Computed values

An O atom (bonded to 2 Ga and 1 Zn; 2.94 Å from the defect) at an O vacancy (charge 0; the missing O was bonded to 2 Ga and 1 Zn; nearest metals Ga at 1.6 Å, Zn at 1.6 Å, Ga at 1.7 Å, Zn at 3.1 Å and In at 3.3 Å) in glassy InGaZnO<sub>4</sub> was studied in r2SCAN (remark: not checked against measurements; a learned potential made the glass; with the core hole its sign may differ), where its initial-state O 1s binding-energy shift (relative to its element's mean in the defect-free film) equals 0.02 eV and its initial-state O 1s binding-energy shift (relative to the same atom without the defect) equals -0.11 eV.